Calculated properties

1. Bi2RuTiO6 [R-3]: PBE mean electron mass 0.27 m_e
2. InGaAlAs3 [Imm2]: PBEsol mean electron mass 0.04 m_e
3. HfTi3O8 [Immm], +0.75% isotropic strain within the (001) plane: GLLB-SC (remark: doubtful) mean electron mass 1.36 m_e
4. GeSi3O8 [C2/m]: r²SCAN mean electron mass 0.47 m_e
5. Ti3VO8 [Cm]: PBE (remark: doubtful) mean electron mass 5.06 m_e
6. SnGeSi2O8 [P1], -0.5% biaxial strain in the (001) plane: LDA mean electron mass 0.55 m_e
7. CSi3O8 [C2]: PBE mean electron mass 0.53 m_e
8. Hf2Sn2SeS7 [P1]: PBE (remark: doubtful: the gap is so narrow that the bands may be inverted) mean electron mass 0.47 m_e